GGA-PBEsol predicts that Ga substituting for Ge in GeSiO4 (C2221) (1 in 4) has a lattice parameter a of 7.146 Å, a b-axis lattice constant of 7.168 Å, a c-axis lattice parameter of 6.987 Å, an avg. dopant–NN distance (4 neighbors) of 1.821 Å and a relative variation of the volume per atom of 1.896 %.
PBE0@PBE gives the (010) Al₃GaP₄ surface (Cm) (t_film = 3.9 Å) an ionization energy of 6.80 eV.
GGA-PBE predicts that HfNbCN (R3m) has a V/N of 11.6 A^3/atom.
GGA-PBEsol predicts that TiCrTa₂O₈ (Imm2) has a magnetization M of 0.29 Bohr magnetons per atom.
GGA-PBEsol gives N substituting for S (N_S) (next to 1 Hg and 3 Mg) in MgHgS₂ (R3m) (+1.5% (0001) biaxial strain ({111} of the parent cubic lattice), 7.14% N-doped) a lattice parameter a of 4.158 Å, a c-axis lattice parameter of 19.14 Å, an avg. dopant–NN distance (4 neighbors) of 2.087 Å and a relative variation of the volume per atom of -1.815 %.
GGA-PBE gives the (112̄0) Si₂CGe surface (P3m1) (t_film = 8.6 Å) a calculated VBM–CBM gap of 0.00 eV.
PET-MAD-S 1.6 (machine-learned potential) predicts that a neutral H interstitial in RuCuAl4 (R-3m) (24-atom cell, from the pure elements) has an energy of formation of 0.11 eV.
r2SCAN+rVV10 gives the (001) surface of Ni3Bi4 (C2/m) (10.9 Å film) a DOS near EF (about ±0.2 eV) of 0.566 states/eV per atom.